Calculated properties

| formula | symmetry | case | functional | remark | result |
|---|---|---|---|---|---|
| Sc₂IrCo | P4/mmm, No. 123 | P4/mmm order with 33% unlike pairs | DFT (PBEsol) | - | near-Fermi-level density of states (DOS, window half-width ≈ 0.4 eV) 0.391 states/eV per atom; spin polarisation of the electronic states near the Fermi level 10.40 %; largest single-site spin moment (m_max) 0.402 μB; energy relative to the P4/mmm ordering with 67% unlike pairs 2.012 meV per atom |
| In₄AlN₅ | Cm, No. 8 | - | r2SCAN meta-GGA | - | cell volume per atom 14.4 Å^3/atom |
| Hf₄O | Pm3̄m, No. 221 | - | N12-SX | - | near-Fermi-level density of states (DOS, window half-width ≈ 0.2 eV) 0.409 states/eV per atom |
| NaMgSbCl₆ | P312, No. 149 | - | HSE06 hybrid DFT | - | cell volume per atom 26.5 Å^3/atom |
| arsenious sulfide (As₂S₃) | P1̄, No. 2 | +1.5% uniaxial strain along [010], other dimensions held | r2SCAN+D3(BJ) | - | harmonic mean of the directional hole effective masses 1.393 mₑ; strain-induced change in total energy 0.507 meV per atom; uniaxial stress σ (positive in tension) 0.502 GPa |
| NaAgI₆ | P1̄, No. 2 | +1.5% biaxial strain in the (001) plane | DFT (PBEsol) | - | theoretical bandgap 0.33 eV |
| Hf₂VS₆ | R3̄, No. 148 | -1.5% biaxial strain in the (0001) plane | rev-vdW-DF2 | - | lattice constant a 5.972 angstrom; c 17.32 angstrom; ρ_calc 5.591 g/cc; average nearest-neighbour interatomic distance 2.426 angstrom; shortest V–X distance (X in the first shell) 2.401 angstrom; maximum distance from V to its first-shell neighbors 2.401 angstrom |
| HfZrN2O | I4mm | on the lattice of HfTiN2O | HSE06 hybrid DFT | - | theoretical bandgap 2.73 eV |
| TiV₂Mo | Immm, No. 71 | on the lattice of TiV2Cr | DFT (PBEsol) | - | near-Fermi-level density of states (DOS, window half-width ≈ 0.2 eV) 1.306 states/eV per atom; Fermi velocity averaged over the Fermi surface 3.338 10⁵ m/s; Hill shear modulus 64.84 GPa; E_Hill 178.7 GPa; polycrystalline Poisson's ratio ν (Hill average) 0.378; isotropic aggregate VP 6.557 km s⁻¹ |
| TaCuGa2 | P4/mmm | - | PET-OMat-S (machine-learned potential) | - | min. optical phonon freq. at Γ (imag. as negative) 103.0 cm-1 |
| InB5N3P3 | Cm | - | DFT (PBEsol) | - | cell volume per atom 11.1 Å^3/atom |
| AuZn₂Pb | P4/mmm, No. 123 | - | DFT (PBEsol) | without LO-TO splitting | highest phonon wavenumber at q = 0 (without LO–TO splitting) 141 cm-1 |